Q: What does DFT (PBEsol) give for a neutral Ti interstitial in N$_{3}$OTi$_{8}$ [C2/m] (supercell size: 36 atoms)?
A: The density of states within about 0.4 eV of the Fermi level is 0.698 states/eV per atom.

Task: estimate the r²SCAN+D3(BJ) result for an atomically thin sheet of 12H-CdI$_{2}$ [P$\bar{3}$m1] (layer count 3).
Answer: electron affinity 3.87 eV

Q: What does DFT (r2SCAN) give for a GeY(100) slab [Pnma] (7.9 Å thick film)?
A: The surface energy is 1.63 J/m².

Task: estimate the DFT (r2SCAN) result for CrIr2Rh [P4/mmm].
Answer: density of states within about 0.4 eV of the Fermi level 0.784 states/eV per atom, spin polarisation near the Fermi level 31.54 % and largest spin moment on one atom 2.449 μB

Q: What does sX-LDA give for a BIn$_{2}$P$_{3}$(100) slab [I$\bar{4}$m2] (3.7 Å thick film)?
A: The theoretical band gap is 0.85 eV.

Task: estimate the DFT (r2SCAN) result for K2Cd2STeSe [Cm].
Answer: volume 31.7 Å³ per atom

Task: estimate the hybrid DFT (HSE06) result for In3Ga2N5 [Imm2].
Answer: theoretical widest gap near the Fermi level 1.187 eV and theoretical gap between filled and empty levels 1.187 eV

Q: What does DFT (PBEsol) give for W on the Nb site in L12 NbRu$_{3}$ (1 in every 8 substituted)?
A: The density of states within about 0.4 eV of the Fermi level is 1.054 states/eV per atom.

Task: estimate the DFT-LDA result for the (110) surface of B2 TiRu [Pm-3m] (10.8 Å film) (remark: doubtful: it includes the strain energy of another functional's geometry).
Answer: surface energy 3.09 J/m²

Task: estimate the hybrid DFT (HSE06) result for a CuIrS$_{2}$(100) slab [C2/m] (17.5 Å thick film).
Answer: theoretical band gap 1.50 eV

Q: What does DFT (PBEsol) give for ordered Sn$_{0.25}$Ge$_{0.75}$ [Cmcm]?
A: The density of states within about 0.4 eV of the Fermi level is 0.072 states/eV per atom.

Task: estimate the vdW-DF2 result for Lu on the Sc site (14-fold site) in Mg$_{5}$Sc$_{3}$ [Cmmm] (1 in every 12 substituted) (remark: doubtful: it includes the strain energy of another functional's geometry).
Answer: substitution energy 0.07 eV

Q: What does HSE12s give for a NiPS(010) slab [P2$_{1}$/c] (10.9 Å thick film)?
A: The ionization potential is 5.94 eV.

Task: estimate the DFT (PBEsol) result for a FFeO$_{3}$Te(001) slab [P2$_{1}$/c] (6.2 Å thick film) (remark: not the ground state).
Answer: net magnetic moment 0.83 μB per atom

Task: estimate the DFT (PBEsol) result for Ir$_{3}$Ti [P6$_{3}$/mmc].
Answer: density of states within about 0.2 eV of the Fermi level 0.867 states/eV per atom, shear modulus (Hill average) 173.8 GPa, Young's modulus (Hill average) 441.5 GPa, elastic constant C11 574.7 GPa, elastic constant C12 189.0 GPa and elastic constant C13 186.1 GPa

Q: What does hybrid DFT (HSE06) give for Y3Co2Ni [P4/mmm]?
A: The net magnetic moment is 0.22 μB per atom.

Q: What does rVV10 give for Cu substituting for Si in 1T-SiTe2 [P-3m1] (1 in 9)?
A: The density of states within about 0.4 eV of the Fermi level is 0.519 states/eV per atom.

Task: estimate the hybrid DFT (HSE06) result for a (001) thin film of BaMgS$_{2}$ (slab thickness of about 9 Å, indexed in the ordered cell, Ba atoms nearest the surface replaced with Sr).
Answer: ionization potential 5.31 eV

Q: What does optPBE-vdW give for a neutral Cl interstitial in Cl$_{2}$F$_{2}$PdRb$_{2}$ [Pmm2] (28-atom cell, chemical potentials of the pure elements) (remark: doubtful: it includes the strain energy of another functional's geometry)?
A: The formation energy is 0.36 eV.

Task: estimate the DFT (r2SCAN) result for InZr$_{2}$ [C2/m].
Answer: lattice constant a 11.97 Å, lattice constant b 3.282 Å, lattice constant c 7.177 Å, density 7.243 g/cm³, mean distance to the nearest neighbour 3.087 Å and β of the conventional cell 104.7 °

Task: estimate the DFT (PBEsol) result for Ag substituting for Pd (next to 12 Pd) in MnPd7 [Fm-3m] (1 in 28) (remark: not the ground state).
Answer: density of states within about 0.4 eV of the Fermi level 1.201 states/eV per atom, spin polarisation near the Fermi level -0.47 %, net spin moment of the cell 22.94 μB and largest spin moment on one atom 4.091 μB

Q: What does hybrid DFT (HSE06) give for As on the P site (5-fold site) in MoP$_{2}$ [Cmc2$_{1}$] (12.5% As substitution)?
A: The density of states within about 0.4 eV of the Fermi level is 0.123 states/eV per atom.

Q: What does HSE12s give for an Al$_{3}$CoCu$_{2}$Hf$_{2}$Zr(010) slab [Amm2] (11.1 Å thick film)?
A: The density of states within about 0.2 eV of the Fermi level is 0.533 states/eV per atom.

Task: estimate the rVV10 result for an atomically thin sheet of CaMgP$_{2}$Se$_{6}$ [R3] (layer count 4).
Answer: hole mass (harmonic mean over directions) 0.807 m_e